Simulation summary

[PBEsol] orthorhombic perovskite BaTiO₃, +3% shear, axes [010] and [001]: total energy per atom referenced to zero strain = 0.841 meV per atom, stress in shear = 0.732 GPa
[PBEsol] orthorhombic Ta₂VCN₂ (Ama2): N(E) within ~0.4 eV of EF = 0.301 states/eV per atom, G_Hill = 161.2 GPa, Hill-averaged Young's modulus = 409.7 GPa, ν (Hill average) = 0.271, longitudinal sound speed in the polycrystalline material = 6.632 km/s, transverse wave speed cT in a polycrystalline solid = 3.717 km/s
[r2SCAN-L] monoclinic Pb₄Mg₂S₃Se₃ (C2/m) (remark: doubtful: it includes the strain energy of another functional's geometry): ΔHf = -0.90 eV/atom
[MACE-MPA-0+D3(BJ) (machine-learned potential)] monoclinic Sn₂O₃ (tin oxide) (C2/m), +2% biaxial (001) strain at constant perpendicular cell length: total energy per atom referenced to zero strain = 5.201 meV per atom, average in-plane stress (tensile positive) = 2.597 GPa
[r²SCAN] ZrSn3O8 (Immm): average distance between Zr and its 6 nearest neighbours = 2.097 angstrom
[PBEsol] cubic YZrF₆ (yttrium zirconium fluoride) (Fm3̄m) (remark: without LO-TO splitting): highest Γ-point phonon frequency = 533 cm-1
[PBEsol+SOC] trigonal Zn-Ag compound ZnAg (P3̄m1): calculated band-gap energy = 0.00 eV; vs experiment: ZnAg (phase not stated): band gap 0 eV (metallic, no gap)
[PBEsol] orthorhombic Co₃Al₂B₂ (cobalt aluminum boride) (Cmmm): ΔHf = -0.45 eV/atom
[HSE06] hexagonal Sc-Ga compound ScGa₂ (P6/mmm): calculated band-gap energy = 0.00 eV
[r2SCAN+SOC] tetragonal Ta-Rh compound Ta₅Rh (P4/mmm), +2% isotropic strain within the (001) plane: calculated band-gap energy = 0.00 eV
[WC] tetragonal Zr-Co compound Zr₅Co (P4/mmm): average volume per atom = 20.0 Å³/atom
[r²SCAN] tetragonal PtAlSi (platinum aluminum silicide) (P4/nmm), at the lattice parameters of PtGaSi: ρ(300 K) = 13.8 μΩ-cm
[PBEsol] orthorhombic Hg₂Tl₄ClF₃ (C222): conduction-band effective mass = 0.26 m_e
[r²SCAN] orthorhombic HfSe₂ (hafnium selenide) (Pnma): average volume per atom = 21.0 Å³/atom
[vdW-DF3-opt1] tetragonal Y-Au-Cd compound Y₄Au₃Cd (P4/mmm): calculated band-gap energy = 0.00 eV
[r²SCAN] Cs2TeCl4I2 (I4/mmm), at 4.5 GPa: calculated minimum direct energy gap = 1.891 eV
[r²SCAN] orthorhombic BiCuO₄ (bismuth copper oxide) (Cmmm) (remark: without LO-TO splitting): highest Γ-point phonon frequency = 608 cm-1
[SOGGA] tetragonal MgZn₂S₂Se (I4̄m2): static dielectric constant ε0 = 8.5
[PBEsol] monoclinic BaCN₂ (C2/m): elastic Debye temperature θD = 197.4 K
[r²SCAN] trigonal LaHfNbO₆ (lanthanum hafnium niobium oxide) (P3̄1c) (remark: doubtful): conduction-band effective mass = 3.26 m_e
[rev-vdW-DF2] monoclinic Ti-Li-Zn-Sn compound Ti₆LiZn₂Sn₃ (C2/m) (remark: doubtful: it includes the strain energy of another functional's geometry): ΔE_mix vs. P4/mmm Ti₂ZnSn and P4/mmm Ti₂LiSn = -4.534 meV per atom
[PET-MAD-S 1.6 (machine-learned potential)] cubic Cu₇P (copper phosphide) (Fm3̄m): longitudinal sound speed in the polycrystalline material = 4.921 km/s, transverse wave speed cT in a polycrystalline solid = 2.357 km/s, elastic Debye temperature θD = 348.3 K
[r²SCAN] tetragonal Mg-Nb-Pd compound Mg₂NbPd₃ (P4/mmm): ΔHf = -0.56 eV/atom
[PBEsol] tetragonal AgPN₂ (I4̄2d), pressure: 8 GPa: static dielectric constant ε0 = 11.0
[SevenNet-l3i5 (machine-learned potential)] trigonal Co₂ZnGe₂ (cobalt zinc germanide) (P3̄m1): wavenumber of the lowest-lying optical phonon at the Brillouin zone centre (negative if imaginary) = 117.1 cm-1
[PET-OMat-S (machine-learned potential)] hexagonal KSe (potassium selenide) (P6₃/mmc): wavenumber of the lowest-lying optical phonon at the Brillouin zone centre (negative if imaginary) = 41.37 cm-1
[PBEsol] orthorhombic Be₂CdSe₂Te (Cmc2₁): static dielectric constant ε0 = 10.3
[r2SCAN+D3(BJ)] cubic PO₂ (Im3̄): theoretical density = 2.393 g/cm^3, ⟨dNN⟩ = 1.454 angstrom, a = 8.064 angstrom, average nearest-neighbor distance at the 2-coordinate P site = 1.454 angstrom; vs experiment: PO2 (phase not stated): density 2.54 g/cm³ (294 K, orthorhombic)
[SOGGA] tetragonal CsCaH₂F (P4/mmm): average volume per atom = 18.4 Å³/atom
[HSE12s] cubic LiRbKAs (lithium rubidium potassium arsenide) (F4̄3m): calculated band-gap energy = 0.31 eV
[r²SCAN] hexagonal Li-Cu-In compound LiCu₆In (P6̄m2): average volume per atom = 12.9 Å³/atom
[GFN1-xTB (tight binding)] tetragonal In₂GaP₂As (I4̄m2), +1.5% isotropic strain within the (001) plane: total energy per atom referenced to zero strain = 2.569 meV per atom, average in-plane stress (tensile positive) = 1.060 GPa